Calculated properties

KBa2BiO [P4/mmm], neutral Bi vacancy defect, simulation box of 40 atoms
functional: HSE06
calculated widest gap near the Fermi level: 0.431 eV
calculated gap between filled and empty levels: 0.000 eV

Y3AuZn2AlGa2 [Amm2]
functional: MACE-MPA-0 (machine-learned potential)
transverse speed of sound in a polycrystal: 2.488 km/s
elastic Debye temperature: 300.8 K

Sn2TeS6 [P-31m], 2D slab, 4L
functional: PET-OMat-S+D3(BJ) (machine-learned potential)
cleavage energy: 0.3 J/m2

(11-20)-oriented AgSn2Sb surface [R-3m], 6.3 Å slab
functional: HSE06
remark: doubtful
density of states within about 0.2 eV of the Fermi level: 0.439 states/eV per atom